Computed values

According to DFT (r2SCAN), HfRh₃Al₂ (P4/mmm, no. 123) has a states at Fermi level with spin-orbit coupling of 0.34 per eV per atom and a cohesive energy with spin-orbit coupling of 5.89 eV/atom.
At the DFT (r2SCAN) level, Ti₂PtGa₃ (P6₃/mmc, no. 194) shows a states at Fermi level with spin-orbit coupling of 0.36 per eV per atom.
According to r2SCAN+rVV10, Ta₂Te₃ (P2₁/m, no. 11) has a states at Fermi level with spin-orbit coupling of 0.29 per eV per atom.
At the DFT (r2SCAN) level, V₄AlSn (Cmmm, no. 65) shows a states at Fermi level with spin-orbit coupling of 0.82 per eV per atom.
According to DFT (r2SCAN), ZrPdSn (Pnma, no. 62) has a states at Fermi level with spin-orbit coupling of 0.12 per eV per atom.
According to DFT (r2SCAN), La₂Rh₃PtAs₄ (P4̄m2, no. 115) has a states at Fermi level with spin-orbit coupling of 0.55 per eV per atom.
At the DFT (r2SCAN) level, SrIr₂GeSi (P4/nmm, no. 129) shows a states at Fermi level with spin-orbit coupling of 0.44 per eV per atom.
At the DFT (r2SCAN) level, Sc₆Ge₂SbTe₃ (C2/m, no. 12) shows a states at Fermi level with spin-orbit coupling of 0.24 per eV per atom.
At the DFT (r2SCAN) level, Ta₆VFe₅ (Cmmm, no. 65) shows a states at Fermi level with spin-orbit coupling of 0.75 per eV per atom and a cohesive energy with spin-orbit coupling of 6.10 eV/atom.
According to DFT (r2SCAN), SrMg₂PtGe (I4mm, no. 107) has a states at Fermi level with spin-orbit coupling of 0.39 per eV per atom.
At the DFT (r2SCAN) level, K₆PtF₁₂ (R3̄, no. 148) shows a states at Fermi level with spin-orbit coupling of 0.98 per eV per atom and a cohesive energy with spin-orbit coupling of 3.43 eV/atom.
According to DFT (r2SCAN), ZrNb4Ir5 (P4/mmm) has a states at Fermi level with spin-orbit coupling of 0.83 per eV per atom and a cohesive energy with spin-orbit coupling of 6.90 eV/atom.